[HISS] MgAg2Sn (P4/mmm): wavenumber of the lowest-lying optical phonon at the Brillouin zone centre (negative if imaginary) = 75.08 cm⁻¹
[EAM (force field)] hexagonal Ni10CuPd (P-6m2, hexagonal): elastic stiffness coefficient c44 = 49.21 GPa, ν (Hill average) = 0.308, longitudinal wave velocity of the polycrystalline aggregate = 5.107 km s⁻¹, speed of sound (shear waves, polycrystal) = 2.688 km s⁻¹, elastic-constant Debye temperature TD = 396.7 K
[GGA-PBEsol] triclinic Ag2InAlS2TeSe (P1, triclinic): calculated direct band gap = 0.688 eV
[SOGGA] Ba2SrTa2O8 (R-3m): conduction-band effective mass = 0.42 m0
[DD-r2SCANH] orthorhombic Ba4YBiO8 (Cmmm, orthorhombic): calculated direct band gap = 4.233 eV
[r²SCAN] rhombohedral InAl6P6Sb (R3m, rhombohedral): ρ = 3.100 g/cm³, mean distance to the closest neighbouring atom = 2.396 Å, cell length a = 3.978 Å, unit cell dimension c = 68.52 Å, average nearest-neighbor distance at the 4-coordinate In site = 2.510 Å
[rev-vdW-DF2] monoclinic SnSiSSe3 (P21/m, monoclinic): atomic volume = 23.3 Å³/atom
[GGA-PBEsol] monoclinic ZrV2O6 (Cm, monoclinic), collinear up-up-down state: net spin moment = 0.08 μB/atom